Calculated properties

With PBE+D3(BJ), we obtain for InSb3SeTe5 in Cm (remark: doubtful) a density of states within about 0.2 eV of the Fermi level of 0.208 states/eV per atom.
Calculations on BaFe₂PAs in I4mm (+3% biaxial strain parallel to (110)) with PBE yield a density of states within about 0.2 eV of the Fermi level of 0.636 states/eV per atom, an energy relative to the unstrained cell of 16.98 meV/atom and a mean in-plane stress, positive in tension of 4.417 GPa.
Calculations on YBaCuRuO₅ in P4mm with PBEsol yield a density of states within about 0.2 eV of the Fermi level of 0.421 states/eV per atom and a spin polarisation near the Fermi level of -0.22 %.
Calculations on bcc Mo (bcc starting configuration) with revPBE yield a density of states within about 0.2 eV of the Fermi level of 0.633 states/eV per atom and a mean Fermi velocity of 7.667 10⁵ m/s.
Calculations on L12 TiZn₃ in Pm3̄m (uniaxially strained by +2% along [110]) with PBEsol yield a density of states within about 0.2 eV of the Fermi level of 0.723 states/eV per atom, a mean Fermi velocity of 3.628 10⁵ m/s, an energy relative to the unstrained cell of 0.941 meV/atom and a uniaxial stress, positive in tension of 1.387 GPa.
Calculations on L12 Mg₃In in Pm3̄m with WC yield a density of states within about 0.2 eV of the Fermi level of 0.400 states/eV per atom and a mean Fermi velocity of 10.48 10⁵ m/s.
With PBE, we obtain for Fe₃Ni in Pm3̄m (at the lattice parameters of Fe₃Pt) a density of states within about 0.2 eV of the Fermi level of 1.222 states/eV per atom, a mean Fermi velocity of 2.776 10⁵ m/s, a spin polarisation near the Fermi level of -71.40 % and a largest spin moment on one atom of 2.700 μB.
With WC, we obtain for Pb4GeSn3 in Cm a density of states within about 0.2 eV of the Fermi level of 0.203 states/eV per atom.